- tetragonal Zn3Au (#139): PBEsol enthalpy of formation -0.15 eV atom⁻¹; vs measured: Zn3Au (Pm-3n): formation enthalpy = -93.8 kJ/mol, or -0.243 eV/atom (298 K)
- rhombohedral AlZnAuCuSc4 (#166), m/n superlattice, m = 2, n = 2: r²SCAN enthalpy of formation -0.50 eV atom⁻¹
- monoclinic Ba3STeSe (#13), m/n superlattice, m = 2, n = 2: PBEsol (remark: doubtful) me* 0.38 m_0
- orthorhombic SiGe3C (#44): SevenNet-l3i5 (machine-learned potential) enthalpy of formation 0.34 eV atom⁻¹
- hexagonal InB2 (#191): r²SCAN enthalpy of formation 0.53 eV atom⁻¹
- monoclinic BiPdCs2Sb (#12), m/n superlattice, m = 2, n = 2: r²SCAN me* 0.31 m_0
- NiSiGe (P4/nmm), 1 + 1 superlattice: rSCAN enthalpy of formation -0.20 eV atom⁻¹
- cubic Al2PtIr (#225), m/n superlattice, m = 1, n = 1: PBEsol volume 13.9 Å3/atom
- orthorhombic InAu (#62): PBEsol enthalpy of formation -0.22 eV atom⁻¹; vs measured: InAu (phase not stated): formation enthalpy = -0.234 eV/atom (298.15 K)
- monoclinic MgSrBa2Se2S2 (#10), m/n superlattice, m = 2, n = 2: r²SCAN hole effective mass (harmonic mean over directions) 0.588 m_0
- orthorhombic Pt2NbTiSi2 (#26), m/n superlattice, m = 1, n = 1: r²SCAN enthalpy of formation -0.97 eV atom⁻¹
- orthorhombic AlAuPt (#65), m/n superlattice, m = 1, n = 1: HSE06 θD from the mean sound velocity 218.3 K